First-principles data

HSE06-D3(BJ)//r2SCAN+rVV10 gives the reaction O-H* + SiH2(NEt2)2 → O-SiH2(NEt2)* + HNEt2 (first ligand exchange) on hydroxylated anatase TiO2(001), with 4.7 terminal OH per nm² (1.28 nm² cell) (remark: not checked against measurements) a reaction energy (from the separated reactants to the separated products) of -1.22 eV, a reaction energy (from the separated reactants to the adsorbed products, before desorption) of -1.67 eV and a desorption energy of the gaseous product of 0.46 eV.

RPBE//rev-vdW-DF2 predicts that the reaction Mo(N(CH3)2)2* → Mo(N(CH3)2)* + N(CH3)2* on Si-terminated Mo5Si3(110) (remark: this method puts whole depositions too far uphill) has a reaction energy (each species adsorbed separately) of -0.73 eV.

rev-vdW-DF2 predicts that the decomposition of surface-bound SiH(CH3)3 to surface-bound Si(CH3)3 and hydrogen adatom on Ni(111) (remark: not checked against measurements) has a reaction energy (each species adsorbed separately) of -1.09 eV.

rev-vdW-DF2 on r2SCAN+rVV10 geometries predicts that the reaction Si-C + H2S → Si-SH + H-C of one molecule with one Si-C bond in hydrogenated amorphous silicon-carbon alloy (a-SiC:H) with 42 at.% H (model composition Si40C44H60) (at a 1.89 Å bond chosen for low product energy, attacked Si: 4 C, leaving C: 1 H + 3 Si at 84°, 113° and 116° to the bond) (remark: the same calculation in r2SCAN+rVV10 missed its lab check on reaction energies; the glass is a bond-switching model) has a reaction energy (from the free gas and the empty glass, negative if favourable) of -1.02 eV.

r2SCAN+rVV10//rev-vdW-DF2 gives CH3CHCHC* → CH2CHCHC* + H* on Si-terminated HfSi(210) (b < c < a) (remark: not checked against measurements) a reaction energy (each species adsorbed separately) of 0.32 eV.

optB88-vdW//rev-vdW-DF2 gives the reaction Ni(Me-amd)2* + H* → Ni(Me-amd)* + HMe-amd* on Al-terminated NiAl(100) (HMe-amd: N,N'-dimethylacetamidine, Me-amd: N,N'-dimethylacetamidinate) (remark: this method puts whole depositions too far uphill) a reaction energy (each species adsorbed separately) of -0.65 eV.

RPBE//rev-vdW-DF2 gives the bond-breaking step that turns adsorbed CHCHN into adsorbed C2H2 plus nitrogen adatom on Co/Si-terminated CoSi2(110) (remark: not checked against measurements) a reaction energy (each species adsorbed separately) of 0.49 eV.

r2SCAN+rVV10 gives the reaction As-Se + HF → As-F + H-Se of one molecule with one As-Se bond in amorphous As2Se3 (at one 2.41 Å bond picked for a low transition state, with the attacked As bonded to 3 Se, and the leaving Se to 2 As at an angle of 89° to the bond) (remark: this method missed its lab check on reaction energies; a learned potential made the glass) a reaction energy (from the free gas and the empty glass, negative if favourable) of 0.12 eV.

ωB97M-V//r2SCAN+rVV10 gives the etch step *PH2 + *PH → *P + PH3(g) (PH3 forming from PH2 and a neighbouring PH; once the site has reacted with 3 HF) on InP (110) surface, no adsorbates (surface unit cell of 1.47 nm²) (remark: not checked against measurements; the initial surface may have a lower form; the reference surface relaxed to a lower form) a reaction energy (to the separated products) of 2.12 eV and a reaction energy (to the adsorbed products, before desorption) of 0.92 eV.

rev-vdW-DF2 predicts that the bond-breaking step that turns adsorbed Hf(NH3)Cl3 into adsorbed Hf(NH2)Cl3 plus hydrogen adatom on Hf/N-terminated HfN(100) (remark: this method puts whole depositions too far uphill) has a reaction energy (each species adsorbed separately) of -1.69 eV.

RPBE//rev-vdW-DF2 predicts that the reaction Ti(CH2)(CH3)Cp2* → Ti(CH3)Cp2* + CH2* on Si/Ti-terminated Ti5Si3(0001) (remark: this method puts whole depositions too far uphill; a bond is so stretched that an adsorbate may be little more than its pieces; the program warned about an electronic state; an adsorbate's ring lies on the surface, and has nearly left its metal) has a reaction energy (each species adsorbed separately) of -1.60 eV.

optB88-vdW//rev-vdW-DF2 gives the reaction Cu(CH3C(CH2)CH3)* → Cu* + CH3C(CH2)CH3* on Al/Cu-terminated η2-CuAl(001) (axes b < c < a) (remark: this method puts whole depositions too far uphill) a reaction energy (each species adsorbed separately) of -0.21 eV.

r2SCAN+rVV10//rev-vdW-DF2 predicts that bond scission in SiH2I2* yielding SiH2I* + I* on Si-terminated Mo3Si(110) after adsorption of an additional 8.9 Si atoms nm⁻² (1.35 nm² surface supercell) (remark: not checked against measurements) has a reaction energy (each species adsorbed separately) of -1.22 eV.

RPBE//r2SCAN+rVV10 gives the ligand transfer F* + SiCl4 → Cl* + SiFCl3, which hands Cl to a top In atom (originally bonded to 6 F; already with 2 Cl in place of as many F) on InF3(01-12) (1.17 nm² cell) (remark: not checked against measurements; a state may be metastable) a reaction energy (from the separated reactants to the separated products, in the surface's lowest form found) of -0.20 eV.

r2SCAN+rVV10//rev-vdW-DF2 gives dissociation of adsorbed N(CH3)3 into CH3N(CH2)CH3* and H* on Al-terminated Ni2Al3(10-11) (remark: not checked against measurements) a reaction energy (each species adsorbed separately) of -0.63 eV.

rev-vdW-DF2 on r2SCAN+rVV10 geometries gives the reaction Nb-O + CH3OH → Nb-OCH3 + H-O of one molecule with one Nb-O bond in amorphous Nb2O5 (at one 2.05 Å bond picked as typical, with the attacked Nb bonded to 7 O, and the leaving O to 2 Nb at an angle of 110° to the bond) (remark: the same calculation in r2SCAN+rVV10 missed its lab check on reaction energies; a learned potential made the glass; other bonds change too; the search is unsure in glasses with a metal; the attacked bond doesn't fully break) a reaction energy (from the free gas and the empty glass, negative if favourable) of 0.26 eV.